Task: estimate the vdW-DF result for a (110)-oriented SrZn2N2 surface (P2/m, no. 10) (t_film = 10.2 Å).
Answer: valence band maximum below the vacuum level 2.6 eV

Q: What does LDA give for a nanosheet of SnSb2Te4 (R-3m, no. 166) (2 monolayers)?
A: The calculated band-gap energy is 0.3 eV.

Q: What does HSE06@PBE give for a bismuth dopant on a silicon site in ordered Ge0.5Si0.5S2 (I-4, no. 82) (1/5 substitution)?
A: The calculated widest DOS gap near the Fermi level EF is 1.629 eV, the calculated energy gap between occupied and unoccupied states is 0.749 eV, the net spin magnetic moment per cell is 1 Bohr magnetons and the largest local spin magnetic moment μ_spin is 0.117 Bohr magnetons.

Q: What does PBEsol give for CaGa2C2 (P2/m)?
A: The near-Fermi-level density of states (DOS, window half-width ≈ 0.2 eV) is 0.329 states/eV per atom.

Task: estimate the PBE result for a niobium dopant on a titanium site in Sr2TiSnO6 (I4/m, no. 87) (1/4 substitution).
Answer: a 5.679 Å, lattice constant c 8.171 Å, mean dopant–neighbour distance over the 6 closest atoms 1.994 Å and relative variation of the volume per atom 1.841 %

Q: What does r2SCAN give for LiCuS (P6_3/mmc, no. 194)?
A: The atomic volume is 15 A^3/atom.

Q: What does MACE-MPA-0 (machine-learned potential) give for a sulfur dopant on a phosphorus site (4-fold site) in InBP2 (R3m, no. 160) (1/14 substitution) (remark: doubtful: it relaxed to a cell whose proportions differ from the given one's by over 8%)?
A: The ΔE_sub is -0.9 eV.

Task: estimate the PBE+D3(BJ) result for a phosphorus dopant on a sulfur site (site 2 of 3) in SnSSe (P3m1, no. 156) (1/12 substitution).
Answer: net spin magnetic moment per cell 0.999 Bohr magnetons and largest local spin magnetic moment μ_spin 0.201 Bohr magnetons

Q: What does PBE give for a neutral phosphorus-site vacancy (7-fold site) in trimanganese diphosphide (Mn3P2) (C2/m, no. 12) (periodic cell with 30 atoms)?
A: The average outward displacement of the defect's nearest neighbors is -0.029 Å and the largest displacement magnitude among host-lattice atoms is 0.218 Å.

Q: What does HSE06 give for ordered Li4Si0.5Ge0.5O4 (Amm2, no. 38) (remark: doubtful: it includes the strain energy of another functional's geometry)?
A: The energy of mixing ΔE_mix (reference states: Li4GeO4 and Li4SiO4, both in space group Cmcm) is 1.877 meV per atom.

Q: What does revTPSS give for MgAl2 (Cmcm)?
A: The near-Fermi-level density of states (DOS, window half-width ≈ 0.4 eV) is 0.419 states/eV per atom.

Q: What does PBE give for a (110)-oriented surface of niobium iron antimonide (NbFeSb) (F-43m, no. 216) (t_film = 4.2 Å) (remark: doubtful)?
A: The electron work function is 4.2 eV.

Q: What does PBEsol give for a sheet of Pb4S3O?
A: The valence band maximum below the vacuum level is 3.9 eV.

Q: What does rev-vdW-DF2 give for a neutral Se vacancy (site 3 of 4) in HfZrSn2S4Se4 (P3m1) (36-atom cell, from the pure elements)?
A: The formation energy E_f is 1.1 eV.

Task: estimate the PET-OMat-S (machine-learned potential) result for the (100) surface of Fe2GaN (P21) (8.1 Å film).
Answer: surface energy 0.7 J m-2

Task: estimate the PBEsol result for Li4TaBiNb2O12 (R3).
Answer: C44 81.65 GPa, Poisson's ratio (Voigt–Reuss–Hill average) 0.230, speed of sound (longitudinal, polycrystalline) 6.009 km/s, speed of sound (shear waves, polycrystal) 3.557 km/s and Debye temperature from elastic wave velocities 531.5 K

Q: What does PBE+D3(BJ) give for a nanosheet of WSSe (Pm, no. 6) (3 monolayers)?
A: The cleaving energy is 0.6 J m-2.

Q: What does HSE06@PBE give for Ga4AlAs5 (I-4)?
A: The calculated band-gap energy is 1.4 eV.
In the lab, Al0.2Ga0.8As (alloy, F-43m) shows a band gap of 1.7 eV (film, host layers of quantum well solar cell).

Q: What does PBE0@PBE give for the (010) surface of Ga2AlAs3 (Imm2) (18.1 Å film)?
A: The valence band maximum below the vacuum level is 5.8 eV.

Task: estimate the PBEsol result for a (11-20)-oriented ordered In0.5Ga0.5Sb surface (P3m1, no. 156) (t_film = 8.9 Å).
Answer: EA 3.9 eV

Q: What does WC give for a (10-10)-oriented hexagonal zinc telluride surface (P6_3mc, no. 186) (t_film = 15.1 Å)?
A: The EA is 3.8 eV.
As measured, ZnTe (cubic, F-43m) has an electron affinity of 3.5 eV.

Q: What does MACE-MPA-0 (machine-learned potential) give for the (001) surface of Cu3Al2 (C2/m) (8.6 Å film)?
A: The surface energy is 1.4 J m-2.

Q: What does WC give for ZnSnCTe (R3m, no. 160)?
A: The near-Fermi-level density of states (DOS, window half-width ≈ 0.2 eV) is 0.137 states/eV per atom.

Task: estimate the PBE result for a (100)-oriented PdPtSi2 surface (Pmn2_1, no. 31) (t_film = 3.6 Å).
Answer: near-Fermi-level density of states (DOS, window half-width ≈ 0.2 eV) 0.630 states/eV per atom

Q: What does LAK give for a (11-20)-oriented CuPt-type In0.5Al0.5P surface (t_film = 8.1 Å)?
A: The valence band maximum below the vacuum level is 5.9 eV.

Task: estimate the PET-MAD-S 1.6 (machine-learned potential) result for GeBiSbSe4 (R3m) (remark: doubtful: it includes the strain energy of another functional's geometry).
Answer: formation energy -0.3 eV/atom

Q: What does PBE give for a nitrogen dopant on an oxygen site (site 2 of 3) in ordered Ba0.5Sr0.5RuO3 (Imm2, no. 44) (8.33% N-doped)?
A: The near-Fermi-level density of states (DOS, window half-width ≈ 0.4 eV) is 0.483 states/eV per atom, the spin polarisation near the Fermi level is -18.04 %, the net spin magnetic moment per cell is 4.521 Bohr magnetons and the largest local spin magnetic moment μ_spin is 1.337 Bohr magnetons.

Q: What does HSE06@PBE give for anhydrous magnesium chloride (MgCl2) (P4_2/mnm, no. 136) (ε_biaxial = -1%, strain plane (001))?
A: The calculated widest DOS gap near the Fermi level EF is 5.984 eV and the calculated energy gap between occupied and unoccupied states is 5.984 eV.
When unstrained MgCl2 (R-3m) is measured, the band gap is 9.2 eV.

Task: estimate the PBEsol result for a nanosheet of Bi5SbSe9.
Answer: valence band maximum below the vacuum level 5.8 eV

Q: What does PW91 give for a nanosheet of ordered W0.5Mo0.5Te2 (Pmma, no. 51) (2 monolayers)?
A: The calculated direct gap Eg,dir is 1.014 eV.

Task: estimate the SevenNet-0 (machine-learned potential) result for a (010)-oriented Al3Ga3As4Sb2 surface (Cm, no. 8) (t_film = 12.5 Å).
Answer: surface energy 0.6 J m-2

Q: What does PBEsol give for Hf substituting for Y in YScN2 (C2/m) (1 in 8)?
A: The a is 10.89 Å, the lattice parameter b is 3.286 Å, the lattice constant c is 5.697 Å, the mean dopant–neighbour distance over the 6 closest atoms is 2.248 Å and the relative variation of the volume per atom is -1.797 %.